Computed values

Compound; Space group; Theory; Result
Zn₂GaV₃O₈; R-3, No. 148; r2SCAN+U; "rms displacement along one axis at 298 K (Zn) 0.071 Å; rms displacement along one axis at 298 K (Ga) 0.062 Å; rms displacement along one axis at 298 K (V) 0.060 Å; rms displacement along one axis at 298 K (O) 0.068 Å"
CaAl₂SiO₄(OH)₄; I4₁/a, No. 88; r²SCAN; "rms displacement along one axis at 298 K (Ca) 0.075 Å; rms displacement along one axis at 298 K (Al) 0.067 Å; rms displacement along one axis at 298 K (H) 0.156 Å; rms displacement along one axis at 298 K (Si) 0.061 Å; rms displacement along one axis at 298 K (O) 0.080 Å"
Au3F8; P21/c; r2SCAN+rVV10; "rms displacement along one axis at 298 K (Au) 0.114 Å; rms displacement along one axis at 298 K (F) 0.146 Å"
Ag₃VSeS₃; R3m, No. 160; r2SCAN+rVV10; "rms displacement along one axis at 298 K (Ag) 0.196 Å; rms displacement along one axis at 298 K (V) 0.120 Å; rms displacement along one axis at 298 K (Se) 0.160 Å; rms displacement along one axis at 298 K (S) 0.155 Å"
Er₃CuGeS₇; P6₃, No. 173; r²SCAN; "rms displacement along one axis at 298 K (Er) 0.092 Å; rms displacement along one axis at 298 K (Cu) 0.112 Å; rms displacement along one axis at 298 K (Ge) 0.081 Å; rms displacement along one axis at 298 K (S) 0.089 Å"
Rb₂Te₂; P-62m, No. 189; r2SCAN+rVV10; "rms displacement along one axis at 298 K (Rb) 0.179 Å; rms displacement along one axis at 298 K (Te) 0.177 Å"
YSiO; R-3m, No. 166; r²SCAN; "rms displacement along one axis at 298 K (Y) 0.067 Å; rms displacement along one axis at 298 K (Si) 0.074 Å; rms displacement along one axis at 298 K (O) 0.077 Å"
K₂CN₂; C2/m, No. 12; r²SCAN; "rms displacement along one axis at 298 K (K) 0.138 Å; rms displacement along one axis at 298 K (C) 0.118 Å; rms displacement along one axis at 298 K (N) 0.142 Å"
Y₆AsO₁₂; R-3, No. 148; r²SCAN; "rms displacement along one axis at 298 K (Y) 0.075 Å; rms displacement along one axis at 298 K (As) 0.061 Å; rms displacement along one axis at 298 K (O) 0.082 Å"
CsRb₂Au₃Sb₂; R-3m, No. 166; r2SCAN+rVV10; "rms displacement along one axis at 298 K (Cs) 0.179 Å; rms displacement along one axis at 298 K (Rb) 0.158 Å; rms displacement along one axis at 298 K (Au) 0.184 Å; rms displacement along one axis at 298 K (Sb) 0.147 Å"
Ba₂CuO₂F₂; I4/mmm, No. 139; r²SCAN; "rms displacement along one axis at 298 K (Ba) 0.080 Å; rms displacement along one axis at 298 K (Cu) 0.071 Å; rms displacement along one axis at 298 K (O) 0.089 Å; rms displacement along one axis at 298 K (F) 0.128 Å"
L12 VRh₃; -; r²SCAN; "rms displacement along one axis at 298 K (V) 0.069 Å; rms displacement along one axis at 298 K (Rh) 0.058 Å"
RbSbBrF3; P-1; r²SCAN; "rms displacement along one axis at 298 K (Rb) 0.167 Å; rms displacement along one axis at 298 K (Sb) 0.142 Å; rms displacement along one axis at 298 K (Br) 0.189 Å; rms displacement along one axis at 298 K (F) 0.175 Å"
Ti2Se; Pnnm; r²SCAN; "rms displacement along one axis at 298 K (Ti) 0.070 Å; rms displacement along one axis at 298 K (Se) 0.065 Å"
hexagonal La(OH)₃; -; r²SCAN; "rms displacement along one axis at 298 K (La) 0.087 Å; rms displacement along one axis at 298 K (O) 0.114 Å; rms displacement along one axis at 298 K (H) 0.214 Å"
MgGaF₅; C222₁, No. 20; r²SCAN; "rms displacement along one axis at 298 K (Mg) 0.079 Å; rms displacement along one axis at 298 K (Ga) 0.073 Å; rms displacement along one axis at 298 K (F) 0.095 Å"